PBEsol gives Cu-doped Σ5 (310)[001] symmetric tilt grain boundary of bcc W (area per solute atom of 0.79 nm²) (remark: only its sign in r2SCAN was checked against measurements) a Rice-Wang strengthening energy per solute atom (positive = strengthening, negative = embrittling), solute in its most stable site on either fracture surface of -1.44 eV.